Calculated properties

Crystal; Symmetry; Method; Remark; Result
Ga2AlP2N; #119; GGA-PBEsol; doubtful; "one-third of the trace of the high-frequency dielectric tensor 10.09; long-wavelength refractive index n∞ averaged over polarisation directions 3.176"
Zr6InAl; Pm-3; HSE; -; mean atomic volume 21.8 Å3/atom